Computed values

Q: What does GGA-PBEsol give for the neutral aluminum vacancy (site 1 of 3) in InAl5N6 (indium aluminum nitride) (R3) (supercell size: 24 atoms)?
A: The net spin moment of the cell is 3 μB and the largest spin moment on one atom is 0.256 μB.

Q: What does vdW-DF2 give for the (100) face of Ni3Sb (nickel antimonide) (Pmmn) (6.4 Å thick) (remark: doubtful)?
A: The density of states within about 0.2 eV of the Fermi level is 0.944 states/eV per atom.

Q: What does rev-vdW-DF2 give for the neutral scandium vacancy in Sc2Ge2Te5 (P-3m1) (supercell size: 36 atoms) (remark: doubtful: the moment doesn't fit the electron count, so bands are partly filled on this k-mesh)?
A: The theoretical widest gap near the Fermi level is 0.568 eV and the theoretical gap between filled and empty levels is 0.000 eV.

Q: What does GGA-PBEsol give for the CrB-type NiB (001) surface (8.9 Å thick) (remark: doubtful: it includes the strain energy of another functional's geometry)?
A: The surface energy is 2.84 J/m2.